Within DD-RSH-CAM, a missing Ag atom in GaMgAgSe3 (Cm, No. 8) (remark: further charges may be stable) is found to have a charge-state transition level (+/0) referenced to the VBM of 0.20 eV, a charge-state transition level (+/0) under the CBM of 1.66 eV, a charge-state transition level (0/-) referenced to the VBM of 0.37 eV and a charge-state transition level (0/-) under the CBM of 1.49 eV.
Within r2SCAN with HSE06 band edges, a missing O atom in Cu2SrO4 (I41/a, No. 88) (remark: further charges may be stable) is found to have a number of unpaired electrons in the +2 charge state of 0.00, a number of unpaired electrons in the +1 charge state of 1 and a number of unpaired electrons in the 0 charge state of 2.
Within HSE06, O on F's site in BaMgAsF (P4/nmm) is found to have a charge-state transition level (0/-) referenced to the VBM of 0.09 eV and a charge-state transition level (0/-) under the CBM of 2.11 eV.
A N-on-O substitution in TiSiO4 (F-43m, No. 216) was studied in r2SCAN with HSE06 band edges, where its zero-phonon line for hole capture in charge state -1 equals 3.04 eV, its reorganization energy for hole capture by the q = -1 defect equals 1.05 eV, its mean phonon energy Eph for capture of a hole by the -1 charge state equals 98 meV, its Huang–Rhys factor (lower bound) for hole capture in the -1 charge state equals 10.8, its classical nonradiative hole-trapping barrier (defect charge -1 before capture) equals 0.93 eV and its PL peak position for radiative hole capture by the -1 charge state equals 1.98 eV.
Within r2SCAN+U, the (010) surface of Sc2CrF8 (C2/m) (ending in 2 F over Sc2CrF4) is found to have a γ_surf of 0.47 J m⁻².
Within r²SCAN, the (100) surface of purple plague (AuAl2) (Fm-3m) (ending in 2 Al over Au and, on the other side, ending in Au over 2 Al) is found to have a surface energy γ̄ (mean of top and bottom surfaces) of 1.64 J m⁻² and a mean surface stress (fxx + fyy)/2 (tension positive) of 0.2 N/m.
a Nb3CoS6(0001) slab (P6322, No. 182) (outermost layer a half layer of Co, subsurface 3 S) was studied in r²SCAN, where its E_vac − EF equals 4.66 eV.
Within HSE06, Al on Zn's site in CdZn3Te4 (P-43m) is found to have a charge-state transition level (+/0) referenced to the VBM of 2.02 eV and a charge-state transition level (+/0) under the CBM of 0.02 eV.
ScTeSe (Cmcm) was studied in r2SCAN+rVV10, where its shortest Sc–Se distance equals 2.71 Å and its first-neighbor distance r(Te–Te) equals 2.90 Å.
A neutral In vacancy in LaIn2 (Imma) (In-rich) was studied in r²SCAN, where its E_f equals 1.68 eV.
Within r2SCAN+rVV10 with HSE06 band edges, a N-on-Te substitution in Al3AgAs2Te2 (P-4m2, No. 115) (at the defect's most favorable μ limit) is found to have a defect formation energy at the valence band maximum (q = 0) of 3.00 eV and a defect formation energy at the valence band maximum (q = -1) of 3.10 eV.
Within HSE06, an ordered BaTe0.2Se0.8(105) slab (Immm, No. 71) (outermost layer Ba5TeSe4, subsurface Ba5TeSe4, from the bulk band edges) is found to have an electron affinity of 2.21 eV.